Computed values

Within r2SCAN+rVV10 and r2SCAN, AgMgGaSe3 (silver magnesium gallium selenide) [Cm] is found to have an elastic constant C11 of 86.8 GPa, an elastic constant C12 of 34.8 GPa, an elastic constant C13 of 46.5 GPa, an elastic constant C22 of 79.9 GPa, an elastic constant C23 of 45.1 GPa and an elastic constant C33 of 86.2 GPa.

Within r2SCAN + spin-orbit coupling, holes in Ge2O3 [R-3] is found to have a thermopower at 300 K for a doping level of 1e+18 cm⁻³ of 450 uV/K, a thermopower at 300 K for a doping level of 1e+19 cm⁻³ of 256 uV/K, a thermopower at 300 K for a doping level of 1e+20 cm⁻³ of 95 uV/K and a thermopower at 300 K for a doping level of 1e+21 cm⁻³ of 31 uV/K.

Within r²SCAN, HgGa4P4Se [R3m] (at 600 K) is found to have a lattice contribution to the thermal conductivity parallel to a of 2.8 W/m·K, a b-axis lattice thermal conductivity of 2.8 W/m·K and a κ_lat (c axis) of 0.75 W/m·K.

AlCrF6 [R-3] (at 600 K) was studied in r2SCAN+U, where its Λ_median of heat-carrying phonons equals 12 nm, its median phonon group velocity (heat-carrying modes) equals 3.6 km s⁻¹ and its thermal-conductivity-weighted median phonon lifetime equals 2.7 ps.